Computed values

PBEsol ΔSCF on r2SCAN+rVV10 geometries run on (101) surface of α-cristobalite SiO2 with a single-silanol density of 4.9 nm⁻², O atom (in C3H9O3Si; bonded to O and Si; accepting an H bond from O) of the adsorbed product of the step O-SiMe3* + O3 → O-SiMe2(OOOMe)* (earlier: SiMe3(NMe2) binds at O-H and loses NMe2 as HNMe2), coverage 0.61 per nm² (remark: its lab check passed, but had no case like this; the product may have lower forms; less sure, as electrons probably drifted into a level that the hole pulls down) finished: O 1s XPS peak position on a binding-energy scale zeroed at the adsorbate-free surface's vacuum level and calibrated with one measured line = 538.97 eV, XPS chemical shift of O 1s from the substrate component = 1.03 eV
HSE06 ΔSCF on r2SCAN+rVV10 geometries run on amorphous HfO2 with 6.7 OH per nm², O atom (in C5H9O2; bonded to C, and to Hf of the surface; one of 2 alike) of reacted tBuCOOH (split into C5H9O2 (on Hf) and H (on O)), coverage 0.84 per nm² (remark: its lab check passed, but had no case like this; one small patch, and a learned potential made the glass; other products may be lower) finished: O 1s XPS peak position on a binding-energy scale zeroed at the adsorbate-free surface's vacuum level and calibrated with one measured line = 536.21 eV, XPS chemical shift of O 1s from the substrate component = 1.86 eV